{"formula": "hexagonal LaYO3", "sg": "P6_3/mmc", "xc": "HISS+SOC", "calculated smallest direct gap [eV]": 5.808}
{"formula": "monoclinic RbC2N2Br", "sg": "C2/m", "case": "using the KC2N2Br cell parameters", "xc": "HSE06", "remark": "doubtful: the cell isn't fully relaxed", "calculated smallest direct gap [eV]": 7.002}